Computed values

r2SCAN predicts that a Ga atom (bonded to 4 O; 3.97 Å from the defect) at interstitial H (charge -1; as H on metal; nearest metals Zn at 1.7 Å, Zn at 1.7 Å, Ga at 3.3 Å, Zn at 3.5 Å and In at 3.7 Å) in a-InGaZnO$_4$ at a low density of 5.53 g/cm³ (remark: not checked against measurements; a learned potential made the glass; usually not the lowest form at this charge; without the cell's charged background, about 0.2 eV higher per unit of positive charge; with the core hole its sign may differ) has an initial-state gallium 1s core-electron binding energy minus its mean value in the film without defects of -0.08 eV and an initial-state Ga 1s core-level binding energy shift relative to the same atom in the defect-free structure of 0.25 eV.